formula  space group  case  theory  remark  formation energy [eV]
Ag₃Al  C2/c  neutral silver vacancy (next to 8 Ag and 4 Al), 32-atom cell, Ag-rich  HSE06  doubtful: it includes the strain energy of another functional's geometry  0.8
TaW₃Se₆Te₂  P-6m2  neutral tellurium vacancy, 36-atom cell, from the pure elements  LDA  doubtful: it includes the strain energy of another functional's geometry  2.6
ordered Mg₀.₂₅Cd₀.₇₅Se₀.₂₅Te₀.₇₅  R3m  neutral cadmium interstitial, 32-atom cell, from the pure elements  r²SCAN+rVV10  doubtful: it includes the strain energy of another functional's geometry  2.1
Mn3AlB4  Pmmm  neutral Al-on-B antisite (3-fold site), 32-atom cell, from the pure elements  HSE06  doubtful: it includes the strain energy of another functional's geometry  5.1
CaCu₂SiS₄  I-42m  neutral silicon vacancy, 32-atom cell, from the pure elements  HSE06  doubtful: it includes the strain energy of another functional's geometry  5.8
Zr₄Zn₂In₅  P2/m  neutral zirconium vacancy (13-fold site), 33-atom cell, from the pure elements  PET-OMAD-S (machine-learned potential)  -  1.9
TiMo₃S₂Te₆  P3m1  neutral molybdenum-on-tellurium antisite defect (site 4 of 6), 36-atom cell, from the pure elements  HSE06  doubtful: it includes the strain energy of another functional's geometry  4.5
InGa₂N₂As  P3m1  neutral gallium vacancy (next to 4 N), 48-atom cell, from the pure elements  MACE-MPA-0+D3(BJ) (machine-learned potential)  -  3.9